Calculated properties

Q: What does AM05 give for orthorhombic CsRbTe3 [Cmc2_1]?
A: The computed energy gap is 0.60 eV.

Q: What does HSE06 hybrid DFT give for N_P[0] in tetragonal In5NP4 [I-4] (30-atom host supercell)?
A: The computed largest Eg near the Fermi energy is 0.605 eV and the computed energy separation between the highest filled and lowest empty states is 0.605 eV.

Task: estimate the SCAN+rVV10 result for a freestanding sheet of orthorhombic silicon monotelluride (SiTe) [Cmc2_1] (2L).
Answer: ionisation energy 4.65 eV

Task: estimate the DFT (PBEsol) result for the (100) surface of KLiZnO2 [C2/m] (9.3 Å film).
Answer: computed energy gap 1.71 eV

Task: estimate the HSE06 hybrid DFT result for the monoclinic EuKO3Pd(100) surface [C2/m] (slab thickness = 18.9 Å) (remark: doubtful: it includes the strain energy of another functional's geometry).
Answer: surface formation energy 0.62 J m-2

Task: estimate the r2SCAN meta-GGA result for Cu substituting for Sn in LiNbO3-type ZnSnO3 [R3c] (1 in 8).
Answer: cell spin magnetic moment 1 μB and maximum local spin moment 0.857 μB

Task: estimate the PET-OMat-S (machine-learned potential) result for hexagonal AlC2MgV4 [P-6m2] (remark: without LO-TO splitting).
Answer: highest phonon wavenumber at q = 0 (without LO–TO splitting) 680 cm^-1

Task: estimate the DFT (PBEsol) result for the monoclinic Au2Sc2Zn3(100) surface [C2/m] (slab thickness = 8.8 Å).
Answer: N(E) within ~0.2 eV of EF 0.771 states/eV per atom

Q: What does DFT-LDA give for a neutral Se-on-Y antisite (next to 3 S and 3 Se) in Y6Se2S3 [P-1] (33-atom cell)?
A: The N(E) within ~0.4 eV of EF is 0.580 states/eV per atom.

Q: What does SOGGA give for B_C (site 2 of 3) in rhombohedral C5N3Zr8 [R-3m] (substitution level 1/10)?
A: The N(E) within ~0.4 eV of EF is 0.241 states/eV per atom.

Task: estimate the HSE06 hybrid DFT result for a neutral Yb vacancy (12-fold site) in YbSi3 [I4/mmm] (64-atom cell) (remark: doubtful).
Answer: N(E) within ~0.4 eV of EF 0.308 states/eV per atom

Task: estimate the HSE06 hybrid DFT result for Ge substituting for Si in Y2Pd5Si2 [P4/mmm] (1 in 8).
Answer: substitution energy 0.40 eV

Task: estimate the HSE06 hybrid DFT result for the monoclinic In2O7Ti2(110) surface [C2/m] (slab thickness = 5.2 Å).
Answer: computed energy gap 4.50 eV

Task: estimate the PBEsol+SOC result for the rhombohedral Fe3Ga2(10-11) surface [R-3m] (slab thickness = 6.7 Å).
Answer: magnetic moment per atom 1.38 μ_B/atom

Task: estimate the HISS result for Cl_i[0] in monoclinic CaCl6CsMn [C2] (27-atom host supercell) (remark: doubtful).
Answer: computed largest Eg near the Fermi energy 1.791 eV

Task: estimate the DFT (PBEsol) result for a (100) film of BaRhPdSb2 (about 9 Å thick (on the ordered crystal's own axes), with Ni for the outermost Rh) (remark: doubtful).
Answer: N(E) within ~0.2 eV of EF 0.612 states/eV per atom

Task: estimate the r2SCAN meta-GGA result for orthorhombic Cr2MnO8Te [Cmmm] (remark: not the ground state).
Answer: N(E) within ~0.4 eV of EF 0.199 states/eV per atom, spin polarization near the Fermi level 91.33 % and maximum local spin moment 2.915 μB

Q: What does PET-OMat-S (machine-learned potential) give for the tetragonal PtRuW2(100) surface [I4/mmm] (slab thickness = 3.9 Å)?
A: The surface formation energy is 2.92 J m-2.

Task: estimate the DFT (PBEsol) result for H_i[0] in rhombohedral C2Hf2N3Ti3 [R-3m] (40-atom host supercell).
Answer: N(E) within ~0.4 eV of EF 0.310 states/eV per atom

Task: estimate the r2SCAN meta-GGA result for Pb_In in tetragonal In2Ni4Sr [I4/mcm] (substitution level 1/8).
Answer: substitution energy 0.45 eV

Q: What does HSE12 give for the monoclinic AsGa4NP2(010) surface [Cm] (slab thickness = 7.4 Å)?
A: The ionisation energy is 6.07 eV.

Q: What does HSE06 hybrid DFT give for TaPtIn [F-43m]?
A: The length of lattice vector a is 6.212 angstrom, the D_calc is 13.60 g/cc, the nearest-neighbor distance averaged over all atoms is 2.690 angstrom and the average distance between In and its 4 nearest neighbours is 2.690 angstrom.

Q: What does OFR2 give for V_In[0] in tetragonal BiInPt5 [P4/mmm] (28-atom host supercell)?
A: The N(E) within ~0.4 eV of EF is 0.546 states/eV per atom.

Task: estimate the HSE06 hybrid DFT result for V_O[0] in orthorhombic AlBaOSr2 [Pmmm] (30-atom host supercell).
Answer: N(E) within ~0.4 eV of EF 0.653 states/eV per atom